La2IrIn8 (Cmmm, #65), substitutional Sr impurity at the La site, 1 out of 6 by optB88-vdW (remark: doubtful: it includes the strain energy of another functional's geometry) -> substitution energy 0.45 eV
Cu7GaSi2 (I4/mmm, #139), substitutional Al impurity at the Ga site, 1 out of 5 by HSE06 -> substitution energy -0.16 eV
strontium hafnium oxide (Cmcm, #63), substitutional Ce impurity at the Sr site (4-fold site), 1 out of 8 by TM (remark: doubtful: it includes the strain energy of another functional's geometry) -> substitution energy 1.20 eV
Ba2CaAu (P4/mmm, #123), substitutional Cu impurity at the Au site, 1 out of 8 by PBEsol -> substitution energy 1.56 eV
CrRh3 (Pm-3m), Cu substituting for Cr, 1 in 8 by PBEsol -> substitution energy 0.62 eV
wurtzite GaAs (P63mc), Sb substituting for Ga, 1 in 18 by r2SCAN (remark: doubtful) -> substitution energy 2.59 eV
TaPd6Te (P4/mmm), Cu substituting for Pd (next to 8 Pd and 4 Ta), 1 in 24 by r2SCAN -> substitution energy 0.37 eV
Ga5Al3AsSb7 (Pmm2), Sn substituting for Al (site 2 of 3), 1 in 6 by HSE06 (remark: doubtful: it includes the strain energy of another functional's geometry) -> substitution energy 1.40 eV